DFT results

At the PBEsol+DMFT level, the (101) AsNb4Ni surface (No. 124) (film 3.9 angstroms in thickness) shows a largest long-lived d-shell local moment in the paramagnetic state of 0.139 μ_B, a highest instantaneous on-site magnetic moment of the d electrons of 1.769 μ_B and a QP mass enhancement of 1.175.

According to PBEsol+DMFT, the (100) surface of RbCuFCl2 (I4/mcm) (3.6 Å film) has a largest long-lived d-shell local moment in the paramagnetic state of 0.877 μ_B and a highest instantaneous on-site magnetic moment of the d electrons of 0.946 μ_B.

According to PBEsol+DMFT, Mn at the Hg position in wurtz-stannite Cu2HgS4Si (1 in every 4 substituted) has a largest long-lived d-shell local moment in the paramagnetic state of 4.796 μ_B and a highest instantaneous on-site magnetic moment of the d electrons of 4.818 μ_B.

At the PBEsol+DMFT level, ordered TiCoNiGa0.5Al0.5 (No. 115) shows a largest long-lived d-shell local moment in the paramagnetic state of 0.435 μ_B and a highest instantaneous on-site magnetic moment of the d electrons of 1.592 μ_B.

According to PBEsol+DMFT, a neutral vacant Si site (next to 5 Pt, 2 Si and 1 Ti) in GePt3Si3Ti (No. 6) (cell size N_atoms = 32) has a largest long-lived d-shell local moment in the paramagnetic state of 0.252 μ_B and a highest instantaneous on-site magnetic moment of the d electrons of 1.588 μ_B.

At the PBEsol+DMFT level, Cu at the Ru position in BP2Ru3Sc3 (No. 189) (11.1% Cu-doped) shows a largest long-lived d-shell local moment in the paramagnetic state of 0.230 μ_B and a highest instantaneous on-site magnetic moment of the d electrons of 1.492 μ_B.

At the PBEsol+DMFT level, the (0001) Fe2Ru2V3 surface (No. 166) (film 11.8 angstroms in thickness) shows a largest long-lived d-shell local moment in the paramagnetic state of 1.796 μ_B and a highest instantaneous on-site magnetic moment of the d electrons of 2.375 μ_B.

At the PBEsol+DMFT level, the (101) surface of CrN (I4/m) (8.5 Å film) shows a largest long-lived d-shell local moment in the paramagnetic state of 2.247 μ_B and a highest instantaneous on-site magnetic moment of the d electrons of 2.770 μ_B.